Computed values

The reaction SiH2Cl* + H* → SiH2* + HCl(g) (elimination from an adsorbed fragment; the group's Cl leaves with the other site's H, and its Si atom bonds to that site) at the two atoms of one dimer (Si-SiH2Cl and Si-H) on 3C-SiC(001)-2×1 with H on all other surface sites (surface supercell of 1.52 nm²) was studied in r2SCAN+rVV10 (remark: other bonds change too), where its transition-state interatomic distance of the Cl–H bond made in the reaction equals 1.69 Å, its R(Si-Si) in the transition-state geometry, new bond equals 2.43 Å, its TS bond length of the Si–Cl bond that is cleaved equals 2.97 Å, its TS bond length of the Si–H bond that is cleaved equals 1.69 Å and its lower bound on ν_imag at the transition state equals 657 cm-1.
Within r2SCAN+rVV10, the reaction GeCl3* + H* → GeCl2* + HCl(g) (elimination from an adsorbed fragment; the group's Cl leaves with the other site's H) at neighbouring atoms of two dimers in one row (Ge-GeCl3 and Ge-H) on silicon (001)-2x1 passivated with hydrogen except at the sites involved (simulation cell of area 2.36 nm²) is found to have a TS bond length of the new Cl-H bond of 1.39 Å, a TS bond length of the scissile Ge-Cl bond of 3.03 Å and a TS bond length of the scissile Ge-H bond of 2.00 Å.